tetragonal magnesium nickel oxide (Mg7NiO8) (P4/mmm), (2 0 1) facet, Mg2O2-terminated, with MgNiO2 beneath, from the bulk band edges by r2SCAN+U -> valence band maximum below the vacuum level 5.22 eV